We ran r2SCAN+rVV10 on a top Sc atom (originally bonded to 6 F) carrying 2 Br (the surface has 2 F fewer) on ScF3(100) at its sixfold site (1.62 nm² cell) and found that its Bader charge of the Sc atom is 2.18 e, its total ligand charge by Bader partitioning is -1.36 e, its outward atomic displacement of Sc is -0.27 angstrom, its d_min(Sc–surface) is 2.01 angstrom and its CN of Sc to the surface (remaining bonds, excluding ligands) is 4.
When Sc_{Al} in ordered AlSb₀.₁₂₅As₀.₈₇₅ (space group F-43m) (ordered alloy, 16e, As×4 at 2.48 Å on average) is calculated with r2SCAN meta-GGA, the QTAIM charge of the Sc atom with the defect in the 0 charge state is 1.70 e.